## amorphous 5:1:3 indium-gallium-zinc oxide, O atom (neighbours Zn at 1.99 Å (which has 4 O), In at 2.21 Å (5 O), In at 2.26 Å (6 O), In at 2.35 Å (6 O)), melt-quench model no. 6, without defects, 1 eV smearing, energy calibration from the experimental ZnO peak position
r2SCAN with half a core hole results
remark: not checked against measurements; a learned potential made the glass
σ_peak (O K-edge absorption, 1st of 3 peaks): 1.16 Mb
cross section at the 2nd of 3 maxima in the O K-edge NEXAFS: 0.91 Mb
photoabsorption cross-section σ at the 3rd of 3 O K-edge peaks: 0.47 Mb

## amorphous 3:1:2 indium-gallium-zinc oxide, O atom (neighbours In at 2.09 Å (which has 5 O), In at 2.15 Å (7 O), Zn at 2.17 Å (5 O), In at 2.18 Å (5 O)), melt-quench model no. 7, without defects, 1 eV smearing, energy calibration from the experimental ZnO peak position
LAK with a full core hole on r2SCAN geometries results
remark: not checked against measurements; a learned potential made the glass
σ_peak (O K-edge absorption, 1st of 3 peaks): 1.22 Mb
cross section at the 2nd of 3 maxima in the O K-edge NEXAFS: 0.63 Mb
photoabsorption cross-section σ at the 3rd of 3 O K-edge peaks: 0.79 Mb